Relaxed structures from a DFT study of interstitial H near the interface of amorphous Al2O3 on monolayer WSe2

They can include metastable forms and reference structures, such as a clean host or a free molecule. Learned potentials proposed many of the starting structures, and made any amorphous part.

A periodic cell (Al128H17O200Se64W32, charge +1), relaxed in HSE06+D3(BJ):
441
Lattice="13.1978 11.4296 0 -13.1978 11.4296 0 0 0 19.3007" pbc="T T T"
Se 2.364 3.701 1.627
Se 4.024 6.543 1.593
Se 7.34 6.547 1.62
Se -5.862 6.552 1.614
Se 0.705 6.564 1.641
Se -10.837 9.426 1.607
Se -7.526 9.429 1.591
Se -4.216 9.433 1.62
Se -0.935 9.442 1.635
Se 2.362 9.428 1.599
Se 5.674 9.429 1.59
Se 8.985 9.43 1.624
Se -9.179 12.286 1.617
Se -5.866 12.296 1.629
Se 4.02 12.289 1.615
Se 7.331 12.298 1.624
Se -7.519 15.127 1.635
Se 2.364 15.133 1.634
Se 5.676 15.131 1.631
Se 4.023 17.974 1.598
Se -0.93 20.871 1.642
Se 0.729 0.847 1.66
Se -4.23 3.724 1.669
Se -0.944 3.746 1.702
Se -2.577 6.587 1.673
Se -2.573 12.299 1.669
Se 0.729 12.279 1.661
Se 10.626 12.3 1.661
Se -4.228 15.149 1.683
Se -0.941 15.172 1.711
Se -2.564 18.017 1.715
Se 0.709 17.992 1.654
W -9.176 8.458 3.236
W -5.883 8.468 3.249
W 4.02 8.457 3.23
W -2.589 2.768 3.325
W 0.73 2.764 3.309
W -4.231 5.626 3.309
W -0.935 5.637 3.329
W 2.382 5.607 3.268
W 5.672 5.614 3.27
W -2.578 8.489 3.299
W 0.724 8.483 3.272
W 7.314 8.466 3.251
W -10.811 11.323 3.278
W -7.527 11.331 3.263
W -4.237 11.327 3.29
W -0.922 11.33 3.308
W 2.389 11.322 3.275
W 5.672 11.332 3.259
W 8.961 11.331 3.285
W 12.275 11.333 3.308
W -9.183 14.186 3.283
W -5.879 14.185 3.308
W -2.586 14.196 3.336
W 0.733 14.192 3.316
W 4.018 14.186 3.284
W 7.319 14.189 3.3
W -4.236 17.049 3.323
W 2.386 17.038 3.278
W 5.674 17.045 3.27
W -0.921 17.058 3.348
W -2.574 19.93 3.311
W 0.725 19.912 3.283
Se 0.746 0.851 4.936
Se 2.383 3.719 4.95
Se -5.894 6.586 4.93
Se 0.75 6.578 4.924
Se 4.026 6.569 4.907
Se 7.298 6.587 4.935
Se -10.794 9.408 4.909
Se -7.545 9.414 4.889
Se -4.259 9.411 4.917
Se -0.915 9.427 4.946
Se 2.401 9.404 4.903
Se 5.649 9.414 4.885
Se 8.935 9.419 4.919
Se -9.166 12.278 4.931
Se -5.892 12.269 4.941
Se 0.749 12.274 4.936
Se 4.034 12.276 4.929
Se 7.307 12.274 4.936
Se -7.54 15.146 4.94
Se 5.663 15.147 4.939
Se 0.759 18.009 4.94
Se 4.033 18 4.913
Se -4.245 3.718 4.97
Se -0.923 3.717 4.973
Se -2.589 6.597 4.967
Se -2.592 12.268 4.957
Se 10.603 12.276 4.952
Se -4.246 15.142 4.982
Se -0.917 15.138 4.988
Se 2.389 15.145 4.956
Se -2.586 18.028 4.975
Se -0.912 20.866 4.956
H 1.369 7.467 7.021
H -11.492 11.126 7.119
H 1.688 11.168 7.104
H 1.372 18.876 7.053
H -3.671 6.246 7.446
H -3.661 17.68 7.444
H 7.434 8.536 7.739
O -0.859 12.045 7.689
O 12.338 12.028 7.699
H -5.761 8.519 7.757
O -6.244 9.356 7.817
O 6.955 9.374 7.809
O -3.498 10.292 7.769
O 9.701 10.283 7.78
O -11.726 10.532 7.837
O 1.467 10.558 7.813
O 1.386 2.238 7.921
O -3.759 5.436 7.946
O 1.39 13.686 7.924
O 1.303 7.622 7.975
Al -2.577 11.85 8.041
O -3.754 16.877 7.954
O 1.31 19.033 8.006
O -6.35 6.11 8.149
O 6.855 6.127 8.145
O 4.207 7.509 8.098
Al 10.624 11.842 8.058
O 4.207 18.925 8.117
O -4.102 12.582 8.219
O 9.098 12.568 8.249
O -1.187 6.028 8.342
O -6.588 11.889 8.318
O 6.622 11.904 8.349
O -6.136 14.826 8.316
O 7.052 14.813 8.323
O -1.546 3.253 8.356
O -1.078 8.995 8.351
Al -5.172 10.897 8.376
Al 8.029 10.896 8.39
O -8.925 13.357 8.386
O 4.273 13.366 8.399
O -1.544 14.69 8.359
O -1.184 17.459 8.352
O -1.067 20.413 8.364
Al -0.24 2.184 8.457
O 4.378 4.725 8.504
Al -7.895 8.925 8.497
Al 5.299 8.94 8.481
Al -0.236 13.624 8.462
O 4.371 16.156 8.535
O -8.983 10.296 8.612
O 4.218 10.317 8.592
Al -0.206 10.584 8.589
Al -0.198 22.003 8.606
Al -0.352 7.413 8.719
Al -7.835 14.72 8.681
Al 5.36 14.726 8.704
Al -0.343 18.833 8.749
Al -2.29 4.755 8.828
Al -5.273 4.95 8.816
Al -2.287 16.188 8.838
Al -5.27 16.393 8.816
Al 5.341 6.301 8.87
Al 5.348 17.728 8.9
Al 2.711 7.34 9.018
Al -8.156 11.839 8.976
Al 5.044 11.851 8.987
Al 2.72 18.752 9.045
Al -2.641 9.472 9.062
Al 10.567 9.46 9.06
Al -10.595 13.439 9.066
Al 2.6 13.454 9.075
Al -4.948 13.774 9.103
Al 8.229 13.758 9.117
Al 2.436 10.301 9.343
Al -10.758 10.277 9.374
O -3.909 3.699 9.536
O -3.895 15.141 9.542
O -1.852 11.05 9.644
O 11.348 11.036 9.66
O 2.294 5.856 9.835
O -7.293 7.998 9.828
O 5.904 8.022 9.815
O -3.432 8.216 9.89
O 2.292 17.278 9.877
O -3.411 19.648 9.915
O 0.716 10.101 10.021
O -10.504 11.91 10.012
O 2.698 11.918 10.011
O 0.714 21.517 10.046
O -4.829 10.477 10.106
O 8.367 10.468 10.124
O -0.065 1.733 10.231
Al 3.578 4.614 10.159
O 2.866 8.692 10.175
O -0.056 13.175 10.232
Al 3.583 16.04 10.191
O 2.865 20.094 10.211
O 2.451 3.194 10.405
O 2.46 14.617 10.432
O 0.099 7.43 10.461
O -7.93 14.792 10.499
O 5.276 14.79 10.528
O 0.086 18.849 10.5
O 4.898 5.899 10.62
O -5.467 13.16 10.637
O -5.622 5.006 10.664
O -2.577 5.501 10.653
O -8.114 12.037 10.72
O 5.086 12.043 10.731
O 7.725 13.156 10.667
O -5.615 16.445 10.661
O -2.563 16.934 10.671
O 4.896 17.323 10.651
Al 0.978 5.967 11.083
Al 8.535 8.945 11.129
Al -4.67 8.955 11.122
Al -1.255 12.154 11.142
Al 0.995 17.403 11.138
Al -3.987 4.43 11.23
O 0.026 4.448 11.232
Al 11.945 12.138 11.155
Al -3.975 15.864 11.236
Al -2.515 7.254 11.282
O 0.046 15.884 11.287
Al -2.507 18.676 11.307
Al -0.029 9.213 11.367
Al -4.645 11.704 11.441
Al 8.547 11.704 11.449
Al -0.029 20.632 11.397
Al 0.88 2.805 11.461
Al -7.456 7.648 11.502
Al 5.733 7.652 11.479
Al -7.06 13.212 11.516
Al 6.119 13.231 11.539
Al 0.891 14.22 11.503
Al -7.204 16.152 11.544
Al 6.001 16.158 11.58
O -1.746 8.855 11.711
Al -9.692 12.011 11.654
Al 3.503 12.04 11.654
O 10.231 12.324 11.684
O -2.968 12.356 11.656
O -1.745 20.27 11.772
O -4.128 7.444 11.975
Al 2.976 8.707 11.957
O -6.301 8.91 12.013
O 6.902 8.889 12.028
O -4.13 18.866 11.987
Al 2.98 20.077 12.001
O -2.779 3.459 12.139
Al -1.501 4.718 12.154
O -0.574 10.836 12.233
O -2.774 14.902 12.17
Al -1.49 16.145 12.19
O -0.582 22.253 12.254
O -9.593 10.332 12.385
O 3.602 10.363 12.391
O 1.973 6.157 12.453
O 1.307 8.862 12.527
O -4.13 10.082 12.485
O 9.06 10.064 12.514
O -6.146 11.85 12.54
O -11.335 12.384 12.547
O 1.86 12.434 12.538
O 2.008 17.635 12.498
O -6.771 6.339 12.631
O 6.391 6.34 12.621
O -1.542 6.467 12.645
O -8.825 7.773 12.627
O 4.334 7.78 12.57
O 7.056 11.805 12.564
O -0.65 13.281 12.647
O -6.635 14.69 12.607
O 6.583 14.688 12.639
O 1.303 20.285 12.555
O -0.657 1.831 12.653
O -1.556 17.892 12.684
O -8.917 13.291 12.781
O 4.301 13.303 12.793
O 1.754 3.414 13.025
O 4.472 4.727 12.968
O 4.508 16.177 13.021
O -4.474 5.087 13.113
Al -5.112 6.727 13.147
Al -2.371 9.999 13.065
Al 10.824 9.998 13.091
O 1.785 14.881 13.059
O -4.497 16.512 13.112
Al -5.141 18.146 13.13
Al -2.619 13.345 13.215
Al 10.582 13.358 13.206
Al 0.318 0.488 13.466
Al 0.307 11.934 13.463
Al -5.827 9.635 13.592
Al 7.396 9.685 13.565
Al 2.554 5.049 13.662
Al 4.877 6.419 13.695
Al 2.627 16.528 13.71
O -1.008 4.278 13.806
O -4.486 13.623 13.762
O 8.719 13.616 13.765
Al -5.31 15.16 13.816
Al 4.991 17.875 13.792
Al -10.482 13.355 13.872
Al 2.728 13.386 13.882
Al -8.04 14.609 13.866
Al 5.185 14.626 13.906
Al 7.927 15.175 13.859
O -0.995 15.736 13.857
O -2.389 11.509 14.037
Al -9.241 10.366 14.109
Al 3.956 10.384 14.117
O 10.809 11.478 14.09
Al -5.696 12.413 14.125
Al 7.501 12.421 14.13
Al 0.435 3.498 14.329
Al -1.387 7.071 14.27
O -5.308 8.017 14.336
Al 1.188 8.975 14.266
Al -1.407 18.494 14.305
Al 1.189 20.399 14.29
O 7.916 8.005 14.358
O -2.217 8.69 14.365
Al 0.474 14.979 14.364
O -2.263 20.106 14.432
O -7.611 9.951 14.594
O 5.592 9.967 14.604
O 0.503 10.55 14.683
O 0.51 21.977 14.703
O 0.948 1.846 14.845
O 3.473 6.149 14.758
O -10.301 9.087 14.819
O 2.891 9.105 14.816
O -5.271 10.859 14.773
O 7.938 10.867 14.805
O -9.857 11.87 14.848
O 3.334 11.886 14.85
O 0.939 13.297 14.849
O -6.668 15.73 14.809
O 6.552 15.709 14.846
O 3.567 17.607 14.828
O -2.214 2.329 14.949
O 3.641 3.181 14.912
O 0.22 7.649 14.914
O -7.06 13.236 14.9
O 6.14 13.212 14.928
O 3.662 14.616 14.943
O 1.36 4.855 14.992
O -2.225 13.748 14.97
O 1.407 16.326 15.03
O 0.188 19.094 14.95
Al -1.991 4.072 15.309
O 5.69 6.947 15.323
Al -1.993 15.475 15.336
O -7.34 6.92 15.431
O -2.084 5.954 15.466
O -2.187 17.41 15.484
Al -2.549 12.075 15.719
Al 10.689 12.13 15.736
O -3.762 4.185 15.929
Al 7.218 7.617 15.919
O -3.765 15.586 15.982
Al -5.622 7.632 16.073
Al -2.618 8.943 16.106
Al -2.502 20.478 16.146
O -0.419 3.596 16.234
Al 4.289 6.389 16.263
O -0.402 15.049 16.255
Al 4.415 17.847 16.329
Al -7.404 10.155 16.364
Al 5.786 10.173 16.378
O -4.239 12.622 16.385
O 9.003 12.663 16.401
O -3.777 7.708 16.51
O -3.256 10.476 16.522
Al 0.209 10.578 16.507
Al -4.946 10.904 16.52
Al 8.28 10.993 16.527
O -0.937 11.954 16.518
O 12.29 11.979 16.535
Al -6.577 16.12 16.496
Al 6.634 16.132 16.537
Al 0.27 22.047 16.531
Al -10.114 8.957 16.631
Al 3.042 8.972 16.63
O 9.937 10.493 16.612
Al -9.951 11.943 16.613
Al 3.222 11.955 16.617
Al 0.296 13.286 16.649
Al 0.334 1.886 16.665
Al 3.612 3.459 16.665
Al 0.867 4.799 16.666
Al -3.528 5.94 16.664
Al 0.206 7.808 16.735
Al -7.101 13.198 16.669
Al 6.098 13.198 16.698
Al 3.631 14.905 16.699
Al 0.903 16.246 16.708
Al -3.577 17.305 16.663
O -5.448 17.501 16.679
O 7.122 9.128 16.804
O -6.001 9.219 16.798
Al 0.251 19.266 16.774
O 4.837 4.794 16.923
O -5.416 5.977 16.858
O -1.026 9.069 16.864
O -9.093 10.389 16.935
O 4.09 10.393 16.938
O -3.536 19.194 16.881
O -0.95 20.573 16.917
O 1.359 9.177 16.969
Al -4.221 14.219 17.033
Al 8.987 14.279 17.026
O 4.86 16.212 16.977
O 1.41 20.622 16.978
O -6.585 11.588 17.056
O 6.639 11.577 17.085
O -11.647 11.946 17.07
O 1.523 11.93 17.056
O -8.849 13.305 17.128
O 4.349 13.294 17.147
O 7.17 14.536 17.245
O -6.039 14.555 17.228
O 2.008 3.59 17.286
O 3.731 7.587 17.297
O 2.037 15.046 17.331
O 3.796 19.039 17.339
O 0.42 6.269 17.423
O 0.467 17.729 17.443
H 9.275 8.05 17.715
O -2.953 2.868 18.232
O -2.715 5.489 18.153
H -1.819 5.823 18.24
O -2.992 16.815 18.222
O -2.972 14.2 18.251
O -0.366 2.176 18.408
H -1.354 2.365 18.367
H -2.767 3.823 18.403
O -0.389 13.574 18.398
H -1.384 13.741 18.364
H -2.834 15.147 18.475
H -2.467 17.407 18.758
H -0.006 14.27 18.942
H 0.026 2.851 18.972

A periodic cell (Al128H17O200Se64W32, net moment 1 μB), relaxed in HSE06+D3(BJ):
441
Lattice="13.1978 11.4296 0 -13.1978 11.4296 0 0 0 19.3007" pbc="T T T"
H 6.208 7.223 0.414
Se 7.226 6.639 1.426
Se 0.713 0.877 1.637
Se 2.34 3.734 1.603
Se -5.879 6.585 1.601
Se 0.68 6.599 1.626
Se 3.973 6.579 1.561
Se -10.853 9.456 1.588
Se -7.54 9.461 1.573
Se -4.231 9.466 1.607
Se -0.953 9.474 1.624
Se 2.335 9.467 1.581
Se 5.639 9.488 1.558
Se 8.981 9.469 1.583
Se -9.196 12.315 1.593
Se -5.876 12.33 1.61
Se 3.995 12.329 1.602
Se 7.312 12.335 1.6
Se 10.61 12.332 1.638
Se -7.535 15.147 1.592
Se 2.345 15.166 1.624
Se 5.657 15.165 1.618
Se 0.689 18.021 1.638
Se 4.006 18.006 1.584
Se -0.949 20.894 1.62
Se -4.247 3.757 1.651
Se -0.961 3.777 1.681
Se -2.595 6.619 1.658
Se -2.587 12.333 1.655
Se 0.711 12.313 1.653
Se -4.233 15.203 1.678
Se -0.958 15.204 1.706
Se -2.602 18.028 1.683
W 2.356 5.638 3.249
W 5.653 5.655 3.2
W -9.191 8.493 3.22
W -5.9 8.502 3.235
W 4 8.493 3.202
W 7.291 8.5 3.183
W -7.543 11.365 3.241
W 5.653 11.373 3.24
W -2.606 2.798 3.304
W 0.713 2.794 3.288
W -4.248 5.657 3.295
W -0.953 5.667 3.314
W -2.595 8.52 3.288
W 0.707 8.515 3.26
W -10.828 11.356 3.256
W -4.25 11.361 3.276
W -0.938 11.361 3.297
W 2.371 11.355 3.264
W 8.943 11.361 3.257
W 12.259 11.364 3.283
W -9.199 14.222 3.251
W -5.895 14.228 3.279
W -2.603 14.219 3.33
W 0.719 14.224 3.309
W 4 14.221 3.273
W 7.303 14.221 3.282
W -0.942 17.099 3.336
W 2.369 17.071 3.265
W 5.658 17.078 3.257
W -2.6 19.947 3.281
W 0.709 19.943 3.264
W -4.198 17.058 3.376
Se 5.646 9.438 4.848
Se 0.727 0.88 4.915
Se 2.369 3.748 4.927
Se -5.91 6.619 4.916
Se 0.733 6.609 4.912
Se 4.024 6.598 4.868
Se 7.277 6.622 4.872
Se -10.812 9.443 4.89
Se -4.277 9.446 4.905
Se 2.39 9.432 4.887
Se 8.905 9.441 4.877
Se -7.561 9.452 4.873
Se -0.931 9.457 4.936
Se -9.181 12.317 4.905
Se -5.912 12.311 4.917
Se -2.606 12.293 4.95
Se 0.733 12.304 4.929
Se 4.019 12.307 4.916
Se 7.293 12.303 4.915
Se 10.586 12.301 4.928
Se -7.556 15.197 4.895
Se 2.373 15.181 4.947
Se 5.65 15.179 4.925
Se 0.744 18.046 4.925
Se 4.017 18.036 4.898
Se -0.938 20.895 4.927
Se -4.26 3.746 4.953
Se -0.939 3.744 4.955
Se -2.606 6.626 4.954
Se -4.26 15.145 4.994
Se -0.933 15.174 4.976
Se -2.575 18.074 4.993
H 1.382 7.454 7.044
H 1.381 18.878 7.046
H -11.496 11.144 7.118
H 1.701 11.141 7.118
H -3.664 6.24 7.448
H -3.661 17.672 7.451
H 7.43 8.514 7.74
O -0.858 12.03 7.697
O 12.337 12.03 7.693
H -5.765 8.509 7.757
O -6.243 9.348 7.812
O 6.951 9.353 7.805
O -3.494 10.278 7.779
O 9.702 10.279 7.773
O -11.726 10.539 7.828
O 1.472 10.537 7.829
O 1.391 2.239 7.925
O -3.755 5.432 7.95
O 1.391 13.671 7.927
O 1.314 7.599 7.998
O -3.753 16.863 7.953
O 1.315 19.03 8
O 6.855 6.111 8.147
O 4.208 7.495 8.114
Al -2.574 11.836 8.057
Al 10.622 11.836 8.059
O 4.209 18.924 8.117
O -6.344 6.113 8.152
O -4.101 12.568 8.232
O 9.097 12.569 8.23
O -6.587 11.877 8.324
O 6.611 11.881 8.324
O -6.138 14.813 8.324
O 7.06 14.814 8.325
O -1.54 3.253 8.36
O -1.187 6.024 8.35
O -1.068 8.979 8.365
Al -5.171 10.885 8.383
Al 8.025 10.886 8.38
O -8.921 13.359 8.399
O 4.277 13.359 8.4
O -1.541 14.681 8.363
O -1.183 17.452 8.353
O -1.069 20.408 8.361
Al -0.235 2.182 8.464
O 4.38 4.721 8.529
Al -7.894 8.926 8.497
Al 5.303 8.925 8.493
Al -0.234 13.612 8.466
O 4.38 16.152 8.531
O -8.98 10.298 8.609
O 4.218 10.299 8.609
Al -0.201 10.572 8.603
Al -0.202 22.001 8.599
Al -0.341 7.398 8.742
Al -7.831 14.719 8.704
Al 5.366 14.719 8.705
Al -0.34 18.828 8.743
Al -2.287 4.751 8.839
Al -5.268 4.953 8.823
Al -2.286 16.18 8.841
Al -5.268 16.382 8.822
Al 5.351 6.295 8.892
Al 5.35 17.725 8.898
Al 2.72 7.32 9.046
Al -8.153 11.839 8.986
Al 5.045 11.84 8.988
Al 2.72 18.75 9.048
Al -2.634 9.455 9.07
Al 10.562 9.453 9.063
Al -10.594 13.441 9.076
Al 2.604 13.442 9.078
Al -4.949 13.764 9.113
Al 8.248 13.763 9.113
Al -10.757 10.28 9.366
Al 2.441 10.28 9.367
O -3.898 3.702 9.545
O -3.897 15.131 9.545
O -1.849 11.035 9.654
O 11.347 11.034 9.65
O -7.29 8.003 9.829
O 5.909 8.003 9.824
O 2.303 5.84 9.872
O -3.435 8.207 9.898
O 2.303 17.271 9.874
O -3.434 19.637 9.896
O 0.719 10.085 10.036
O -10.499 11.907 10.013
O 2.699 11.907 10.015
O 0.718 21.514 10.033
O -4.834 10.469 10.114
O 8.363 10.469 10.11
O -0.057 1.728 10.231
Al 3.593 4.601 10.19
O 2.873 8.669 10.206
O -0.055 13.159 10.234
Al 3.592 16.031 10.192
O 2.872 20.1 10.207
O 2.463 3.18 10.427
O 2.462 14.61 10.43
O 0.111 7.413 10.485
O -7.927 14.795 10.525
O 5.271 14.795 10.527
O 0.11 18.844 10.485
O 4.904 5.897 10.644
O -5.473 13.154 10.646
O 7.725 13.154 10.647
O 4.903 17.326 10.648
O -5.616 5.006 10.667
O -2.569 5.496 10.662
O -8.113 12.044 10.729
O 5.085 12.044 10.73
O -5.616 16.437 10.665
O -2.569 16.926 10.663
Al 0.999 5.96 11.128
Al -4.672 8.949 11.13
Al 8.525 8.949 11.126
Al 0.998 17.391 11.13
Al -3.981 4.429 11.245
Al -1.256 12.144 11.152
Al 11.941 12.143 11.15
Al -3.981 15.859 11.244
O 0.047 4.441 11.267
Al -2.517 7.242 11.295
O 0.047 15.871 11.268
Al -2.516 18.672 11.294
Al -0.027 9.198 11.382
Al -4.65 11.699 11.449
Al 8.547 11.698 11.447
Al -0.027 20.628 11.381
Al 0.894 2.779 11.499
Al -7.46 7.646 11.501
Al 5.737 7.645 11.497
Al -7.064 13.221 11.538
Al 6.134 13.221 11.539
Al 0.893 14.21 11.501
Al -7.194 16.158 11.578
Al 6.004 16.157 11.581
O -1.746 8.841 11.718
Al -9.692 12.027 11.657
Al 3.506 12.026 11.659
O -2.972 12.345 11.66
O 10.226 12.344 11.657
O -1.747 20.271 11.718
O -4.13 7.439 11.984
Al 2.982 8.664 11.995
O -6.305 8.908 12.019
O 6.892 8.907 12.015
O -4.131 18.869 11.981
Al 2.983 20.095 11.996
O -2.776 3.462 12.164
Al -1.487 4.705 12.175
O -0.579 10.82 12.243
O -2.777 14.892 12.165
Al -1.488 16.135 12.177
O -0.579 22.25 12.241
O -9.607 10.349 12.396
O 3.591 10.348 12.396
O 2.004 6.185 12.493
O 1.303 8.853 12.544
O -4.133 10.076 12.491
O 9.064 10.075 12.489
O -6.149 11.843 12.549
O 7.049 11.841 12.549
O -11.344 12.426 12.532
O 1.854 12.423 12.536
O 2.002 17.614 12.495
O 1.303 20.283 12.543
O -0.66 1.829 12.642
O -6.777 6.34 12.633
O 6.421 6.34 12.63
O -8.833 7.778 12.622
O 4.366 7.778 12.62
O -0.659 13.26 12.644
O -6.615 14.693 12.632
O 6.583 14.692 12.634
O -1.544 6.455 12.66
O -1.545 17.884 12.661
O -8.908 13.301 12.791
O 4.29 13.3 12.792
O 4.504 4.747 13.012
O 4.504 16.176 13.014
O 1.781 3.44 13.057
O -4.481 5.088 13.117
Al -2.373 9.992 13.071
Al 10.823 9.99 13.07
O 1.781 14.868 13.059
O -4.481 16.518 13.116
Al -5.12 6.727 13.154
Al -2.618 13.339 13.22
Al 10.58 13.338 13.218
Al -5.12 18.158 13.151
Al 0.305 0.494 13.465
Al 0.305 11.925 13.467
Al -5.836 9.641 13.597
Al 7.361 9.642 13.592
Al 2.625 5.088 13.708
Al 2.625 16.517 13.71
O -0.988 4.268 13.827
Al 4.983 6.446 13.787
O -4.482 13.617 13.774
O 8.717 13.616 13.773
O -0.989 15.699 13.83
Al 4.983 17.875 13.79
Al -10.472 13.38 13.877
Al 2.725 13.379 13.879
Al -8.017 14.623 13.898
Al 5.181 14.622 13.899
Al -5.274 15.174 13.864
Al 7.925 15.173 13.867
O -2.397 11.5 14.045
O 10.799 11.498 14.043
Al -9.258 10.377 14.122
Al 3.939 10.377 14.122
Al -5.703 12.417 14.131
Al 7.496 12.416 14.131
Al -1.398 7.06 14.285
O -5.317 8.02 14.34
O 7.881 8.021 14.337
Al 1.175 8.965 14.28
Al -1.398 18.489 14.286
Al 1.175 20.394 14.279
Al 0.476 3.539 14.365
O -2.226 8.68 14.372
Al 0.475 14.968 14.367
O -2.228 20.109 14.371
O -7.628 9.959 14.603
O 5.569 9.958 14.603
O 0.49 10.541 14.693
O 0.49 21.97 14.691
O 0.929 1.851 14.842
O 3.561 6.176 14.821
O -10.323 9.098 14.826
O 2.875 9.098 14.826
O -5.281 10.862 14.782
O 7.916 10.86 14.781
O -9.878 11.884 14.849
O 0.93 13.281 14.845
O -6.654 15.722 14.838
O 6.543 15.721 14.84
O 3.561 17.605 14.823
O 3.653 3.194 14.936
O 0.206 7.641 14.93
O 3.32 11.883 14.851
O -7.068 13.227 14.912
O 6.13 13.225 14.912
O 3.653 14.622 14.937
O 0.206 19.07 14.929
O -2.221 2.308 14.976
O 1.404 4.892 15.027
O -2.223 13.74 14.978
O 1.404 16.32 15.029
Al -1.988 4.051 15.318
Al -1.989 15.482 15.321
O -7.356 6.936 15.431
O 5.843 6.936 15.427
O -2.095 5.938 15.472
O -2.095 17.369 15.476
Al -2.564 12.069 15.724
Al 10.633 12.067 15.721
O -3.777 4.171 15.921
O -3.778 15.604 15.926
Al -5.636 7.632 16.075
Al 7.56 7.632 16.071
Al -2.633 8.937 16.112
Al -2.634 20.366 16.111
O -0.389 3.598 16.239
O -0.39 15.028 16.241
Al 4.402 6.426 16.323
Al 4.401 17.856 16.327
Al -7.431 10.151 16.376
Al 5.766 10.151 16.375
O -4.236 12.622 16.405
O 8.961 12.621 16.403
O -3.788 7.698 16.512
O -3.275 10.467 16.528
O 9.922 10.465 16.528
Al 0.197 10.567 16.516
Al -4.963 10.906 16.529
Al 8.234 10.906 16.528
O -0.956 11.936 16.526
O 12.24 11.933 16.523
Al -6.571 16.123 16.533
Al 6.626 16.124 16.535
O -3.792 19.127 16.511
Al 0.196 21.995 16.513
Al 0.262 1.837 16.634
Al -10.165 8.963 16.638
Al 3.034 8.962 16.639
Al -9.989 11.954 16.617
Al 3.21 11.954 16.618
Al 0.266 13.269 16.64
Al 3.628 3.487 16.694
Al 0.895 4.812 16.701
Al -3.544 5.925 16.661
Al 0.188 7.803 16.75
Al -7.116 13.193 16.682
Al 6.083 13.192 16.683
Al 3.627 14.914 16.695
Al 0.895 16.24 16.704
Al -3.545 17.356 16.664
Al 0.189 19.232 16.75
O -6.023 9.214 16.805
O 7.172 9.211 16.806
O -5.43 5.974 16.856
O -1.041 9.066 16.873
O -9.13 10.391 16.937
O 4.068 10.391 16.939
O -5.435 17.407 16.862
O -1.042 20.493 16.872
O 4.857 4.794 16.973
O 1.347 9.166 16.98
Al -4.227 14.245 17.005
Al 8.971 14.244 17.001
O 4.855 16.222 16.974
O 1.346 20.597 16.979
O -6.603 11.58 17.066
O 6.595 11.579 17.067
O -11.692 11.931 17.056
O 1.507 11.931 17.06
O -8.867 13.302 17.137
O 4.332 13.301 17.139
O -6.042 14.53 17.234
O 7.156 14.529 17.234
O 3.76 7.611 17.331
O 3.754 19.04 17.332
O 2.054 3.664 17.353
O 0.384 6.27 17.448
O 2.05 15.085 17.352
O 0.388 17.699 17.45
O -2.975 2.857 18.218
O -2.73 5.476 18.153
H -1.828 5.799 18.223
O -2.978 14.287 18.224
O -2.738 16.91 18.159
H -1.839 17.237 18.241
H -1.408 2.353 18.345
O -0.418 2.15 18.384
H -2.796 3.813 18.388
O -0.419 13.583 18.391
H -1.409 13.784 18.351
H -2.802 15.243 18.398
H -0.013 2.837 18.924
H -0.016 14.267 18.936
